Q: What does r2SCAN+rVV10 give for SrPd2P2 (space group I4/mmm)?
A: The density is 6.91 g/cc, the ΔE vs. competing phases is -6 meV/atom, the E_coh is 4.51 eV atom⁻¹ and the density of states at the Fermi level is 0.35 per eV per atom.